## bare Si(100), with buckled dimers (p(2×2)), reacted SiMeCl3 (split into CH3Cl2Si (on Si) and Cl (on Si)), coverage 0.85 per nm²
r²SCAN on r²SCAN+rVV10 geometries results
remark: other products may be lower
adsorption-induced vacuum level shift ΔE_vac (relative to the surface without adsorbate): -0.12 eV

## hydroxylated α-Al2O3(0001), with 15.3 bridging OH per nm², intact adsorbed MgCp2, coverage 0.73 per nm²
r²SCAN on r²SCAN+rVV10 geometries results
remark: partly dissociated, with a bond stretched by over 18%
adsorption-induced vacuum level shift ΔE_vac (relative to the surface without adsorbate): 1.41 eV

## surface-hydroxylated m-HfO2(-111) (2.3 OH_t and 2.3 OH_br per nm²), intact adsorbed tricarbonyl(2,3-dimethylbutadiene)ruthenium, coverage 0.76 per nm²
r²SCAN on r²SCAN+rVV10 geometries results
adsorption-induced vacuum level shift ΔE_vac (relative to the surface without adsorbate): -0.70 eV

## hydroxylated α-cristobalite SiO2(101) (single silanols, 4.9 OH/nm²), reacted Zr(NMe2)4 (turned into C8H26N4Zr (with H2 from the slab, on O)), coverage 0.61 per nm²
r²SCAN on r²SCAN+rVV10 geometries results
remark: other products may be lower
adsorption-induced vacuum level shift ΔE_vac (relative to the surface without adsorbate): -1.04 eV